According to HSE06 hybrid DFT, cubic ordered Mg0.25Cd0.75Se [P-43m] has a ρ_calc of 4.967 g/cm³, a ⟨d_NN⟩ of 2.612 Å, an a-axis lattice constant of 6.095 Å, an average nearest-neighbor distance around Cd (CN = 4) of 2.658 Å and an average nearest-neighbor distance around Mg (CN = 4) of 2.585 Å. At the DFT (PBEsol) level, the (10-11) surface of Pd3Sn4 [R-3m] (3.7 Å film) shows a theoretical band-gap energy of 0.00 eV. At the PET-OMat-S (machine-learned potential) level, Zr4CoPt [I422] shows an elastic modulus C44 of 28.57 GPa, a ν_VRH of 0.430, an aggregate compressional wave velocity V_P of 4.114 km s⁻¹, a polycrystalline transverse sound velocity of 1.443 km s⁻¹ and a Θ_D (elastic) of 181.5 K. According to r2SCAN meta-GGA, a Sn dopant on a Ti site in rhombohedral TiVO3 [R-3] (substituted fraction x = 1/8) has an a-axis lattice constant of 5.086 Å, a c-axis length of 14.00 Å, a mean dopant-site bond length (CN = 6) of 2.066 Å and a ΔV_atom/V_atom of 1.583 %. According to DFT (PBEsol), LiMnSb [P4/nmm] has a highest spin moment of any atom of 3.780 μB. According to PET-OMat-S (machine-learned potential), the neutral Au vacancy (next to 1 Au, 1 Cu and 6 Sn) in trigonal CoAu2CuSn4 [P3m1] (32-atom simulation cell, with respect to the elemental phases) has a defect formation enthalpy ΔH_f of 0.92 eV. According to DFT (PBEsol), cubic RuFeIrSi [F-43m] has a lowest optical-branch frequency at the BZ center (negative for an imaginary mode) of 186.9 cm^-1. According to HSE06 hybrid DFT, a Si dopant on a P site (site 3 of 3) in rhombohedral B5P3AsSb [R3m] (substituted fraction x = 1/12) has an energy of substitution of 1.42 eV. At the PET-MAD-S 1.6 (machine-learned potential) level, a neutral native S interstitial in orthorhombic La2NiS [Cmcm] (32-atom simulation cell, with respect to the elemental phases) shows a defect formation enthalpy ΔH_f of -3.35 eV. According to vdW-DF3-opt2, Br substituting for F (3-fold site) in BaZrF6 [Cmme] (1 in 24) has a theoretical largest energy gap near the Fermi level of 4.839 eV and a theoretical energy separation between the highest filled and lowest empty states of 4.839 eV. According to HSE06 hybrid DFT, orthorhombic CaPd2Sb (100) [Pnma] (11.3 Å thin film) has a theoretical band-gap energy of 0.00 eV. At the r²SCAN+SOC level, a Cd dopant on a Mg site in monoclinic MgAuBiTe3 [P2_1/m] (substituted fraction x = 1/4) shows an electronic density of states near the Fermi level (within about 0.4 eV) of 0.232 states/eV per atom. At the DFT (PBEsol) level, Sb substituting for Ta in TaO [Pm-3m] (1 in 12) shows an energy of substitution of 3.87 eV. At the vdW-DF-C09 level, tetragonal Cu2NiAsS4 (100) [I-42m] (13.0 Å thin film) (remark: doubtful: it includes the strain energy of another functional's geometry) shows a surface energy γ of 0.80 J m-2. According to r2SCAN meta-GGA, rhombohedral IrCo4Ni2 (11-20) [R3m] (5.1 Å thin film) has an electronic density of states near the Fermi level (within about 0.2 eV) of 0.808 states/eV per atom, a spin polarization around the Fermi energy of -55.03 % and a highest spin moment of any atom of 2.126 μB. At the r²SCAN+D3(BJ) level, the neutral Ag vacancy (site 2 of 2) in tetragonal Ag2GaSnSe4 [I-4] (supercell size: 40 atoms) shows an electronic density of states near the Fermi level (within about 0.4 eV) of 0.147 states/eV per atom.